{"formula": "O vacancy near the SiO2/strained-Si0.5Ge0.5(001) interface, strain set by Si", "case": "4.5 Å into the amorphous SiO2 from interface 2, at a site bonded to 2 Si", "xc": "TASK", "remark": "one site in one model; one charge is only metastable; the same calculation in HSE06 missed its lab check", "transition level above valence band of Si0.5Ge0.5 (+1/0) [eV]": -3.16}
{"formula": "Si vacancy near the interface of pseudomorphic Si0.5Ge0.5 on Si(001)", "case": "2.1 Å into the Si0.5Ge0.5 from interface 1, at a site bonded to 2 Ge + 2 Si", "xc": "TASK", "remark": "one site in one model; the same calculation in HSE06 missed its lab check", "transition level above valence band of Si0.5Ge0.5 (-1/-2) [eV]": 0.22}